Crystal  Symmetry  Functional  Rigidity modulus [GPa]  Modulus of elasticity in tension [GPa]
MgCu2-type ZrW2  -  r²SCAN+rVV10  94  248
Sr2CaRh  No. 63  r²SCAN  12  30
Fe3Co7  C2/m  r²SCAN  110  280
Mg8V5O16  No. 12  r²SCAN+U  95  235
Li2SrGeS4  No. 121  r²SCAN  26  64
Ca2AlO4  No. 139  r²SCAN+rVV10  68  177
BiMn16Si15O48  No. 1  r²SCAN+U  45  116
Dy5Hg2Bi  No. 140  r²SCAN  33  85
PbS2 (lead disulfide)  No. 140  r²SCAN+rVV10  26  69
Ni7PdS16  R-3  r²SCAN  66  160
jagüéite (Cu2Pd3Se4)  -  r²SCAN  26  69
Mg4Ti5NbO16  No. 1  r²SCAN  65  167
MnSiO3  C2/c  r²SCAN  47  121
Ni6O7  No. 148  r²SCAN  85  220
Zr4Ti3  No. 176  r²SCAN  19  53
Tb3SnTe2  No. 15  r²SCAN+rVV10  38  96
Y6Cu2Ag  No. 71  r²SCAN  20  53
Pd4Au  No. 87  r²SCAN  47  129
Cd7P10  No. 43  r²SCAN+rVV10  32  82
ordered Mg0.5Zn0.5SnAs2  No. 82  r²SCAN+rVV10  29  75
Tc7Fe3  No. 4  r²SCAN  74  201
ZrNb2Fe9  R-3m  r²SCAN  93  234
Nd4ZnTe3  No. 65  r²SCAN+rVV10  31  78
Na2PdF5  No. 14  r²SCAN+rVV10  16  44